gaseous WH4(O) was studied in ωB97X-D3(BJ), where its dipole moment μ equals 1.81 D.
Within HSE06 ΔSCF on r2SCAN+rVV10 geometries, a Br atom (bonded to Br) of intact adsorbed Br2 on pristine α-Al$_2$O$_3$(0001) (at a coverage of 0.73/nm²) (remark: its lab check passed, but had no case like this; less sure, as electrons probably drifted into a level that the hole pulls down; a charge-transfer final state, so the main line may lie higher) is found to have a Br 3d5/2 core-level binding energy (CLBE, from the surface's pre-adsorption vacuum level, aligned to one measured peak) of 75.00 eV.
Within r²SCAN, an In atom (bonded to 6 O; to 5 O without the defect; 3.78 Å from the defect) at an O vacancy holding two H (charge +2; as one H on metal and a hydroxyl; the missing O was bonded to 3 In and 1 Ga; nearest metals Ga at 2.0 Å, In at 2.1 Å, In at 2.2 Å, In at 2.4 Å and In at 3.6 Å) in a-In-Ga-O (cation ratio In:Ga = 3:1) (remark: not checked against measurements; a learned potential made the glass; without the cell's charged background, about 0.2 eV higher per unit of positive charge; with the core hole its sign may differ) is found to have an In 1s BE shift (initial state only) vs. mean In BE of the defect-free film of -0.20 eV and a ΔE$_B$(In 1s, initial state) with respect to the same site in the defect-free cell of 0.17 eV.
Within HSE06 on r2SCAN geometries, an O atom (bonded to 2 In and 1 Ga; 2.88 Å from the defect) at an O vacancy holding two H (charge 0; as two H on metals; the missing O was bonded to 1 In and 2 Ga; nearest metals Ga at 2.0 Å, In at 2.1 Å, Ga at 2.5 Å, In at 3.0 Å and Ga at 3.4 Å) in amorphous InGaZnO_x (In/Ga/Zn molar ratio 2/3/1) (remark: such values missed their lab check; a learned potential made the glass) is found to have a ¹⁷O NMR quadrupolar coupling parameter C_Q of 5.35 MHz.
The band of the bend of SiH bonded to three Si (4 modes per cell) beside the reacting site before the step SiH3Cl(g) → SiH3* + Cl* (at two bonded surface atoms (bare Si and bare Si)) on Si(110) covered with hydrogen except at the reacting site (lateral cell size 1.3 nm²) was studied in rev-vdW-DF2, where its intensity-weighted harmonic frequency ΣI_iω_i/ΣI_i equals 606 cm-1.
The Mg-C pair (Mg$_{\mathrm{Hf}}$–C$_{\mathrm{O}}$) in orthorhombic hafnium dioxide (HfO$_2$) (Pca2$_1$, #29) (charge +4, at a 4-fold site of O, C1 symmetry, atom: the defect's C, with 3 O, 1 Mg and 1 Hf as neighbours) was studied in r²SCAN, where its on-site force constant along the stiffest axis (all other atoms fixed) equals 72.5 eV/Å², its on-site force constant along the intermediate principal axis (all other atoms fixed) equals 62.9 eV/Å² and its smallest eigenvalue of the on-site force-constant matrix with all other atoms held fixed equals 26.4 eV/Å².
Interstitial O (charge +1; spin moment 1 μB; 4.2 Å into the amorphous HfO2 from the interface; nearest its centre are O at 0.0 Å, O at 1.3 Å and Hf at 2.4 Å) in a stack of a-HfO$_2$/a-InGaZnO$_4$ stack was studied in PBEsol on HSE06 geometries (remark: atoms' shifts narrowly missed their lab check; one small model of the interface; includes a wider rearrangement of the stack; atoms move off their sites), where its change in initial-state O 1s binding energy caused by the defect at one atom 1.3 Å from its centre equals 3.63 eV, its initial-state Hf 4f BE shift due to the defect for the atom with the lower of 2 distinct values 2.4 Å from its center equals -0.33 eV, its initial-state contribution to the defect-induced Hf 4f binding-energy shift ΔE$_B$ of an individual atom 2.4 Å from the defect center (algebraically higher of 2 distinct shifts at that distance) equals 0.05 eV, its change in initial-state O 1s binding energy caused by the defect at one atom 2.6 Å from its centre equals 0.26 eV, its initial-state O 1s BE shift due to the defect for the atom with the lower of 2 distinct values 2.7 Å from its center equals -0.38 eV and its initial-state contribution to the defect-induced O 1s binding-energy shift ΔE$_B$ of an individual atom 2.7 Å from the defect center (algebraically higher of 2 distinct shifts at that distance) equals 0.26 eV.
An unsupported 0.71-nm-thick nanosheet with (111) faces, made of cubic gold (Au) (Fm$\bar{3}$m, #225) (slab of 3 atomic layers, ordered Cl adlayer (6.8 atoms/nm²) on the top surface, 300 K, transport along [10$\bar{1}$]) was studied in r²SCAN (remark: not checked against measurements; the adsorbed atoms are so close that they probably repel and overlap), where its G$_{ball}$/W equals 6.00 G₀/nm, its ballistic conductance normalised to cross-sectional area equals 0.651 ×10¹⁵ S/m², its Sharvin conductance per unit area relative to the bulk value equals 0.721, its σ/σ$_{bulk}$ in the constant relaxation time approximation with τ = τ$_{bulk}$ equals 0.462 and its ballistic conductance ratio G/G$_{clean}$ (same crystallographic direction) equals 0.673.
Within r2SCAN ΔSCF, a Ti atom (bonded to 5 N at 2.02 to 2.21 Å; 2.2 Å from the defect's centre; in the electrode's outer plane) at an O vacancy (2.2 Å into the amorphous Al2O3 from the electrode's outer plane) in a stack of non-crystalline Al$_2$O$_3$ confined between the (001) faces of two TiN electrodes (remark: atoms' shifts narrowly missed their lab check; one small model of the interface; the stack has a lower, rebuilt form) is found to have a Ti 2p3/2 BE (vs. E$_F$, calibrated to one measured line) of 455.20 eV and a Ti 2p core-level shift (CLS) referenced to the mean binding energy within the electrode in the absence of the defect of 0.02 eV.
The band of the Hf-O stretch of O bonded to Hf and Zn (mixed with the Zn-O stretch of O bonded to Hf and Zn; Si-O stretch of OH bonded to Si; one mode per cell) at the reacting site after the step Zn-O-H* + HfCl4 → Zn-O-HfCl3* + HCl (earlier: ZnMe2 binds at O-H and loses Me as CH4, then H2O replaces the grafted group's Me with OH, releasing CH4) on SiO$_2$(101) (α-cristobalite, 4.9 single silanols/nm²) (lateral cell size 1.6 nm²) was studied in r2SCAN+rVV10 (remark: the product may have lower forms), where its mean internuclear distance r of the bonds taking part in the stretch equals 1.846 Å, its Cartesian spring constant between the bonded atoms along the internuclear axis equals 32.7 eV/Å² and its contribution of the assigned motion to the band equals 41 %.
A C atom (in C5H7O2; bonded to 3 H and C; one of 2 alike) of reacted acetylacetone (enol) (split into C5H7O2 (on Zn) and H (on O)) on ZnO(0001) (wurtzite, hydroxylated, 5.6 bridging OH/nm²) (at a coverage of 0.92/nm²) was studied in r2SCAN ΔSCF on r2SCAN+rVV10 geometries (remark: not checked against measurements; the slab has an unscreened polarization field; other products may be lower), where its ΔBE(C 1s) relative to the C bonded to 3 H and C in gaseous acacH, average of 2 such atoms equals -2.08 eV, its initial-state part of the C 1s shift (relative to C bonded to 3 H and C in gaseous Hacac, a mean over 2 such atoms) equals -0.77 eV and its final-state (screening) part of the C 1s shift (relative to C bonded to 3 H and C in gaseous Hacac, a mean over 2 such atoms) equals -1.31 eV.
B on In's site in bixbyite In2O3 (Ia-3) (C2-symmetric In site, charge +2, B relaxed off the site, no free-carrier scattering) was studied in HSE06 (partly with r2SCAN force constants) + T-matrix and Boltzmann transport (remark: the same calculation in r2SCAN missed its lab check on dopants that give free carriers; the defect's scattering is probably a little low), where its defect density required to reduce the lattice thermal conductivity by 10% at 300 K equals 2.4e+19 cm⁻³ and its defect density required to reduce the lattice thermal conductivity by 50% at 300 K equals 4.5e+20 cm⁻³.
A P interstitial (P$_{\mathrm{i}}$) in beta-trisilicon tetranitride (defect charge +2, spin magnetic moment 1 μ$_B$) was studied in r²SCAN, where its on-site force constant of P along the softest direction equals 3.8 eV/Å², its on-site force constant of P along the intermediate principal axis equals 11.6 eV/Å² and its on-site IFC of P (stiffest axis) equals 13.5 eV/Å².
Within r2SCAN+rVV10//rev-vdW-DF2, vtms adsorbed on Al/Cu-terminated η2-CuAl(001) (axes b < c < a) (vtms: vinyltrimethylsilane, SiC5H12) (remark: the same calculation in rev-vdW-DF2 missed its lab check on binding energies) is found to have a G$_{ads}$ (harmonic), 10 Pa, 200 °C of -0.30 eV, a G$_{ads}$ (harmonic), 10 Pa, 300 °C of -0.02 eV and a G$_{ads}$ (harmonic), 10 Pa, 400 °C of 0.26 eV.
Within PBEsol, antipolar orthorhombic Pbca ZrO$_2$ with a terbium cation fraction of 6.25% and a compensating oxygen-vacancy concentration of 1.56% of O sites (fully relaxed Zr$_{30}$Tb$_2$O$_{63}$ supercell, one special quasi-random structure) (remark: not checked against measurements) is found to have a shortest pseudocubic lattice parameter of 5.041 Å, an intermediate pseudocubic lattice parameter of 5.102 Å and a longest cell edge in the pseudocubic setting of 5.262 Å.
the reaction Ru(CH2CHCH2)2(cod)* → Ru(CH2CHCH2)2* + cod* on Ru(0001) precovered with 7.5 CO per nm² (1.59 nm² cell, cod: 1,5-cyclooctadiene) was studied in r2SCAN+rVV10//rev-vdW-DF2 (remark: the same calculation in rev-vdW-DF2 missed its lab check on clean surfaces' barriers; only an estimate, as no saddle converged), where its transition-state energy relative to the adsorbed reactant equals 2.41 eV and its transition-state level on the energy profile, with the gas-phase reactant as zero equals 0.33 eV.